the reaction CH3CC* → CH2CC* + H* on Si-terminated PtSi(011) (axes b < a < c); harmonic transition-state theory on r2SCAN+rVV10//rev-vdW-DF2 (remark: the same calculation in rev-vdW-DF2 missed its lab check on barriers); log10 of the forward rate constant in s⁻¹ (200 °C): 0.3; log10 of the forward rate constant in s⁻¹ (300 °C): 2.3; log10 of the forward rate constant in s⁻¹ (400 °C): 3.8; log10 of the backward rate constant in s⁻¹ (300 °C, per site at unit coverages): -1.2
reaction TiF4* + Si* → TiF3* + SiF* on Si-terminated C54-TiSi2(111) precovered with 8.8 Si per nm², 1.36 nm² cell; harmonic transition-state theory on rev-vdW-DF2 (remark: this method missed its lab check on clean surfaces' barriers; the barrier may be too low, as DFT didn't follow the whole path; DFT didn't follow the whole path); log10 of the forward rate constant in s⁻¹ (200 °C, per site at unit coverages): 9.3; log10 of the forward rate constant in s⁻¹ (300 °C, per site at unit coverages): 9.8; log10 of the forward rate constant in s⁻¹ (400 °C, per site at unit coverages): 10.2; log10 of the backward rate constant in s⁻¹ (300 °C, per site at unit coverages): 9.1
dissociation of adsorbed IrF into adsorbed Ir and F on Ir(111); harmonic transition-state theory on RPBE//rev-vdW-DF2; log10 of the forward rate constant in s⁻¹ (200 °C): -3.3; log10 of the forward rate constant in s⁻¹ (300 °C): -0.6; log10 of the forward rate constant in s⁻¹ (400 °C): 1.4; log10 of the backward rate constant in s⁻¹ (300 °C, per site at unit coverages): 12.8
reaction (Cp)* → CHCHCHCHCH* on Al-terminated θ-CuAl2(001); harmonic transition-state theory on r2SCAN+rVV10//rev-vdW-DF2 (remark: the same calculation in rev-vdW-DF2 missed its lab check on barriers); log10 of the forward rate constant in s⁻¹ (200 °C): -2.7; log10 of the forward rate constant in s⁻¹ (300 °C): -0.1; log10 of the forward rate constant in s⁻¹ (400 °C): 1.7; log10 of the backward rate constant in s⁻¹ (300 °C): -0.6
the reaction CH3CCH* → CH2CCH* + H* on Mo(111); harmonic transition-state theory on optB88-vdW//rev-vdW-DF2 (remark: the same calculation in rev-vdW-DF2 missed its lab check on barriers); log10 of the forward rate constant in s⁻¹ (200 °C): 8.4; log10 of the forward rate constant in s⁻¹ (300 °C): 9.1; log10 of the forward rate constant in s⁻¹ (400 °C): 9.6; log10 of the backward rate constant in s⁻¹ (300 °C, per site at unit coverages): 4.9; log10 of the reaction probability per collision from the gas (300 °C): 0.0
the reaction CH2NH* → CHNH* + H* on Al-terminated Al3Ti(110); harmonic transition-state theory on rev-vdW-DF2 (remark: this method missed its lab check on barriers); log10 of the forward rate constant in s⁻¹ (200 °C): 8.0; log10 of the forward rate constant in s⁻¹ (300 °C): 8.9; log10 of the forward rate constant in s⁻¹ (400 °C): 9.5; log10 of the backward rate constant in s⁻¹ (300 °C, per site at unit coverages): 10.1; log10 of the reaction probability per collision from the gas (300 °C): 0.0
SiCl3N(CH3)2* → N(CH3)2* + SiCl3* on hex. MoSi2(10-11) (Si-term.); harmonic transition-state theory on optB88-vdW//rev-vdW-DF2 (remark: the same calculation in rev-vdW-DF2 missed its lab check on barriers); log10 of the forward rate constant in s⁻¹ (200 °C): -1.0; log10 of the forward rate constant in s⁻¹ (300 °C): 1.1; log10 of the forward rate constant in s⁻¹ (400 °C): 2.6; log10 of the backward rate constant in s⁻¹ (300 °C, per site at unit coverages): -1.7; log10 of the reaction probability per collision from the gas (300 °C): -9.7
CCHCHCH(C)O* → CCHCHCHO* + C* on Ru(10-11); harmonic transition-state theory on optB88-vdW//rev-vdW-DF2 (remark: the same calculation in rev-vdW-DF2 missed its lab check on barriers); log10 of the forward rate constant in s⁻¹ (200 °C): 7.2; log10 of the forward rate constant in s⁻¹ (300 °C): 8.2; log10 of the forward rate constant in s⁻¹ (400 °C): 9.0; log10 of the backward rate constant in s⁻¹ (300 °C, per site at unit coverages): -1.7
surface reaction between Zn(C2H5)* and RhCl3* giving Zn(C2H5)Cl* and RhCl2* on rhodium (111); harmonic transition-state theory on r2SCAN+rVV10//rev-vdW-DF2 (remark: the same calculation in rev-vdW-DF2 missed its lab check on barriers; only an estimate, as no saddle converged; the slab's lower magnetic state isn't used; a reactant or product has no intact minimum); log10 of the forward rate constant in s⁻¹ (200 °C, per site at unit coverages): 12.2; log10 of the forward rate constant in s⁻¹ (300 °C, per site at unit coverages): 12.3; log10 of the forward rate constant in s⁻¹ (400 °C, per site at unit coverages): 12.3
the reaction SiI2* → SiI* + I* on Cu(111); harmonic transition-state theory on rev-vdW-DF2 (remark: this method missed its lab check on barriers; no saddle was found on the path); log10 of the forward rate constant in s⁻¹ (200 °C): 13.0; log10 of the forward rate constant in s⁻¹ (300 °C): 13.1; log10 of the forward rate constant in s⁻¹ (400 °C): 13.1; log10 of the backward rate constant in s⁻¹ (300 °C, per site at unit coverages): 9.2; log10 of the reaction probability per collision from the gas (300 °C): 0.0
dissociation of Al(N(CH3)2)3I* into Al(N(CH3)2)3* and I* on Al/Sc-terminated Al3Sc(111); harmonic transition-state theory on rev-vdW-DF2 (remark: this method missed its lab check on barriers); log10 of the forward rate constant in s⁻¹ (200 °C): 10.9; log10 of the forward rate constant in s⁻¹ (300 °C): 11.5; log10 of the forward rate constant in s⁻¹ (400 °C): 12.0; log10 of the backward rate constant in s⁻¹ (300 °C, per site at unit coverages): 5.6
Mo((CH3)3CNH2)(NH2)* dissociation to Mo(NH2)* + (CH3)3CNH2* on β-Mo2N(001) (Mo/N-terminated); harmonic transition-state theory on RPBE//rev-vdW-DF2 (remark: an earlier saddle may be higher); log10 of the forward rate constant in s⁻¹ (200 °C): -0.1; log10 of the forward rate constant in s⁻¹ (300 °C): 2.2; log10 of the forward rate constant in s⁻¹ (400 °C): 3.8; log10 of the backward rate constant in s⁻¹ (300 °C, per site at unit coverages): 6.2
Al(CH2CHCH2)(CH3)* dissociation into Al(CH2CHCH2)* and CH3* on the Al/Ir-terminated IrAl(110) surface; harmonic transition-state theory on r2SCAN+rVV10//rev-vdW-DF2 (remark: the same calculation in rev-vdW-DF2 missed its lab check on barriers; the saddle has no imaginary mode on a rigid slab); log10 of the forward rate constant in s⁻¹ (200 °C): 1.1; log10 of the forward rate constant in s⁻¹ (300 °C): 3.1; log10 of the forward rate constant in s⁻¹ (400 °C): 4.5; log10 of the backward rate constant in s⁻¹ (300 °C, per site at unit coverages): 7.7
Ni(CH2CHCH2)* → Ni(CH2CHCH)* + H* on Al/Ni-terminated NiAl(110) with 6.4 preadsorbed Al(CH3) per nm², 0.94 nm² cell; harmonic transition-state theory on rev-vdW-DF2 (remark: this method missed its lab check on clean surfaces' barriers; the layer rearranges into a higher form than its reference, and a lower one may exist); log10 of the forward rate constant in s⁻¹ (200 °C): 2.4; log10 of the forward rate constant in s⁻¹ (300 °C): 4.2; log10 of the forward rate constant in s⁻¹ (400 °C): 5.5
the reaction WO(OH)Cl2* + H* → WOCl2* + H2O* on Si-terminated tetragonal WSi2(112); harmonic transition-state theory on r2SCAN+rVV10//rev-vdW-DF2 (remark: the same calculation in rev-vdW-DF2 missed its lab check on barriers; the surface itself rearranges; the saddle is only one stage's, and another may be higher; DFT didn't follow the whole path); log10 of the forward rate constant in s⁻¹ (200 °C, per site at unit coverages): -11.6; log10 of the forward rate constant in s⁻¹ (300 °C, per site at unit coverages): -6.8; log10 of the forward rate constant in s⁻¹ (400 °C, per site at unit coverages): -3.5
Al–ligand bond scission in Al(N(CH3)2)F* yielding AlF* and N(CH3)2* on the Al/Rh-terminated (110) surface of RhAl; harmonic transition-state theory on optB88-vdW//rev-vdW-DF2 (remark: the same calculation in rev-vdW-DF2 missed its lab check on barriers); log10 of the forward rate constant in s⁻¹ (200 °C): 5.2; log10 of the forward rate constant in s⁻¹ (300 °C): 6.5; log10 of the forward rate constant in s⁻¹ (400 °C): 7.4; log10 of the backward rate constant in s⁻¹ (300 °C, per site at unit coverages): 10.8
surface reaction SiH2N(C(CH3)(NCH3))(CH3)(ads) → Me-amd(ads) + SiH2(ads) on CoSi(100) (Co/Si termination), Me-amd: N,N'-dimethylacetamidinate; harmonic transition-state theory on optB88-vdW//rev-vdW-DF2 (remark: the same calculation in rev-vdW-DF2 missed its lab check on barriers); log10 of the forward rate constant in s⁻¹ (200 °C): 9.6; log10 of the forward rate constant in s⁻¹ (300 °C): 10.1; log10 of the forward rate constant in s⁻¹ (400 °C): 10.5; log10 of the backward rate constant in s⁻¹ (300 °C, per site at unit coverages): 9.3
the reaction NiCl2* + SiI3* → NiCl* + SiClI3* on Ni-terminated δ-Ni2Si(100) (axes b < a < c); harmonic transition-state theory on rev-vdW-DF2 (remark: this method missed its lab check on barriers; the path may rise further; only an estimate, as no saddle converged; further bonds break past the saddle); log10 of the forward rate constant in s⁻¹ (200 °C, per site at unit coverages): -0.9; log10 of the forward rate constant in s⁻¹ (300 °C, per site at unit coverages): 1.6; log10 of the forward rate constant in s⁻¹ (400 °C, per site at unit coverages): 3.4; log10 of the backward rate constant in s⁻¹ (300 °C, per site at unit coverages): 13.1
BO* + * → B* + O* on Ni/Si-terminated NiSi(111), with * a surface site; harmonic transition-state theory on r2SCAN+rVV10//rev-vdW-DF2 (remark: the same calculation in rev-vdW-DF2 missed its lab check on barriers; the barrier may be too low, as DFT didn't follow the whole path); log10 of the forward rate constant in s⁻¹ (200 °C): -1.8; log10 of the forward rate constant in s⁻¹ (300 °C): 0.9; log10 of the forward rate constant in s⁻¹ (400 °C): 2.7; log10 of the backward rate constant in s⁻¹ (300 °C, per site at unit coverages): 0.3
O-transfer step from adsorbed CCO to the Co(0001) surface, CCO* → C2* + O*; harmonic transition-state theory on RPBE//rev-vdW-DF2; log10 of the forward rate constant in s⁻¹ (200 °C): -13.2; log10 of the forward rate constant in s⁻¹ (300 °C): -8.8; log10 of the forward rate constant in s⁻¹ (400 °C): -5.7; log10 of the backward rate constant in s⁻¹ (300 °C, per site at unit coverages): -2.8
reaction Al(C2H5)2(Cp)* → Al(C2H5)2* + (Cp)* on Al/Co-terminated CoAl(110); harmonic transition-state theory on rev-vdW-DF2 (remark: this method missed its lab check on barriers; the program warned about an electronic state; no saddle was found on the path); log10 of the forward rate constant in s⁻¹ (200 °C): 9.2; log10 of the forward rate constant in s⁻¹ (300 °C): 10.3; log10 of the forward rate constant in s⁻¹ (400 °C): 11.1; log10 of the backward rate constant in s⁻¹ (300 °C, per site at unit coverages): 11.4; log10 of the reaction probability per collision from the gas (300 °C): 0.0
the reaction Al(EtCp)Cl2* → Al(EtCp)Cl* + Cl* on Al-terminated RuAl(100); harmonic transition-state theory on optB88-vdW//rev-vdW-DF2 (remark: the same calculation in rev-vdW-DF2 missed its lab check on barriers; the saddle has no imaginary mode on a rigid slab); log10 of the forward rate constant in s⁻¹ (200 °C): 9.1; log10 of the forward rate constant in s⁻¹ (300 °C): 9.9; log10 of the forward rate constant in s⁻¹ (400 °C): 10.5; log10 of the backward rate constant in s⁻¹ (300 °C, per site at unit coverages): 11.9; log10 of the reaction probability per collision from the gas (300 °C): 0.0
formation of surface-bound CHCHCHCHCCCHCH from adsorbed cyclo[CCCHCHCHCHCHCH] on the Si termination of IrSi(011) (lattice constants b < a < c); harmonic transition-state theory on optB88-vdW//rev-vdW-DF2 (remark: the same calculation in rev-vdW-DF2 missed its lab check on barriers); log10 of the forward rate constant in s⁻¹ (200 °C): 0.6; log10 of the forward rate constant in s⁻¹ (300 °C): 2.9; log10 of the forward rate constant in s⁻¹ (400 °C): 4.5; log10 of the backward rate constant in s⁻¹ (300 °C): -1.5
splitting of chemisorbed CH3C(CH)NCH into adsorbed CH2C(CH)NCH and a hydrogen adatom on Si-terminated CoSi2(111); harmonic transition-state theory on RPBE//rev-vdW-DF2; log10 of the forward rate constant in s⁻¹ (200 °C): 1.3; log10 of the forward rate constant in s⁻¹ (300 °C): 3.3; log10 of the forward rate constant in s⁻¹ (400 °C): 4.7; log10 of the backward rate constant in s⁻¹ (300 °C, per site at unit coverages): 7.0